Simulation summary

the aqueous cleavage of the Si-N bond of Si(OH)3-NHSiH3 (a cluster model of silicon nitride) by F⁻ (3 further explicit waters, etchant at 1 mol/L, associative path) was studied in LC-ωPBE-D3(BJ)/SMD//B3LYP-D4 (remark: this method missed its lab check), where its fourth transition-state free energy with respect to infinitely separated reactants (silicon–nitrogen bond cleavage, 25 °C) equals 57.3 kJ/mol and its G(product complex) − G(separated reactants) at 25 °C equals 6.1 kJ/mol. Within PBE0-D3(BJ)/SMD//B3LYP-D4, the aqueous cleavage of the Si-N bond of SiH2(NH2)-NHSiH3 (a cluster model of hydrogen-rich nitride or polysilazane) by water (3 further explicit waters, in pure water, associative path) (remark: this method missed its lab check; no saddle was found, so a constrained structure stands in for it) is found to have a fourth transition-state free energy with respect to infinitely separated reactants (silicon–nitrogen bond cleavage, 25 °C) of 6.7 kJ/mol. the aqueous cleavage of the Si-N bond of Si(OSiH3)2(NH2)-NHSiH3 (a cluster model of silicon oxynitride) by acid hydrolysis with H3O⁺ (3 further explicit waters, etchant at 1 mol/L, associative path) was studied in LC-ωPBE-D3(BJ)/SMD//B3LYP-D4 (remark: this method missed its lab check), where its fourth transition-state free energy with respect to infinitely separated reactants (silicon–nitrogen bond cleavage, 25 °C) equals -11.3 kJ/mol and its G(product complex) − G(separated reactants) at 25 °C equals -49.2 kJ/mol. the splitting of the Si–O linkage of Si(OSiH3)2(NH2)-OSiH3 (a molecular model of silicon oxynitride) by a molecule of HF in aqueous media (1 M etchant, 3 more waters treated explicitly, associative channel) was studied in r²SCAN-D4/SMD//B3LYP-D4 (remark: this method missed its lab check; the vibrations don't confirm a saddle), where its fourth transition-state free energy with respect to infinitely separated reactants (silicon–oxygen bond cleavage, 25 °C) equals 4.1 kJ/mol. Within PBE0-D3(BJ)/SMD//B3LYP-D4, Si-O bond breaking by F⁻(aq) in SiO2 modeled as a SiF3-OSi(OH)F2 cluster (1 M etchant, 3 more waters treated explicitly, associative channel) (remark: this method missed its lab check; the vibrations don't confirm a saddle) is found to have a fourth transition-state free energy with respect to infinitely separated reactants (silicon–oxygen bond cleavage, 25 °C) of -10.9 kJ/mol. Within ωB97M-V/SMD//B3LYP-D4, the breaking of the Si–O bond by aqueous HF plus H3O⁺ in a Si(NH2)2(OH)-OSiH3 cluster representing silicon oxynitride (explicit solvation by 3 extra waters, 1 molar etchant in preassociated form, associative channel) (remark: this method missed its lab check; in ωB97M-V/SMD it lies below a neighboring minimum, so is no barrier from that side) is found to have a Gibbs free energy of the fourth transition state (2 H transfers) relative to the separated reactants at 25 °C of -82.9 kJ/mol and a G_rel (TS5, H transfer, 25 °C, zero at separated reactants) of -85.2 kJ/mol. Within PBE0-D3(BJ)/SMD//B3LYP-D4, Si–O scission in SiO2 by F⁻(aq) with NH4⁺(aq) (cluster model: SiF3-OSiH3) (explicit solvation by 3 extra waters, 1 molar etchant in preassociated form, associative channel) (remark: this method missed its lab check) is found to have a fourth transition-state free energy with respect to infinitely separated reactants (silicon–oxygen bond cleavage, 25 °C) of 6.4 kJ/mol and a G(product complex) − G(separated reactants) at 25 °C of -15.7 kJ/mol. Within LC-ωPBE-D3(BJ)/SMD//B3LYP-D4, the aqueous cleavage of the Ge-Si bond of GeHF2-SiH3 (a cluster model of SiGe) by F⁻ (3 further explicit waters, etchant at 1 mol/L, associative path) (remark: this method missed its lab check) is found to have a Gibbs free energy of the fourth transition state (2 H transfers) relative to the separated reactants at 25 °C of 145.3 kJ/mol and a G(product complex) − G(separated reactants) at 25 °C of -16.5 kJ/mol.